Simulation summary

rev-vdW-DF2 gives Rh(CO)2 on Rh(111) (remark: this method missed its lab check) a formation energy taking Rh(s), CH4(g), H2O(g) and H2(g) as the reference states of 2.54 eV.